First-principles data

the gas-phase protolysis RhCp(CO)2 + HI → RhI(CO)2 + CpH was studied in PW6B95-D3(BJ)//ωB97X-D3(BJ) (remark: the same calculation in ωB97M-V missed its lab check on activation energies), where its ΔH‡ (298 K, singlet path, vs. separated reactants) equals 83.3 kJ mol⁻¹.